Simulation summary

a-Zr3Ni
functional: DFT (r2SCAN)
remark: a learned potential made the glass
constant-volume specific heat (harmonic approximation, 500 K): 0.296 J g⁻¹ K⁻¹
constant-volume specific heat (harmonic approximation, 600 K): 0.297 J g⁻¹ K⁻¹

a-Fe-B-Si (21 at.% B and 8 at.% Si, balance Fe)
functional: DFT (r2SCAN)
remark: a learned potential made the glass
constant-volume specific heat (harmonic approximation, 500 K): 0.528 J g⁻¹ K⁻¹
constant-volume specific heat (harmonic approximation, 600 K): 0.538 J g⁻¹ K⁻¹

glassy Ge-Se-Te (36 at.% Se and 21 at.% Te, balance Ge)
functional: r2SCAN+rVV10
remark: a learned potential made the glass
clamped-ion relative permittivity: 12.4
static relative permittivity: 25.8

glassy SiLaBON (27.2 at.% Si, 10.4 at.% La, 2.4 at.% B, 33 at.% O and 27 at.% N)
functional: r2SCAN+rVV10
remark: a learned potential made the glass
clamped-ion relative permittivity: 3.57
static relative permittivity: 11.9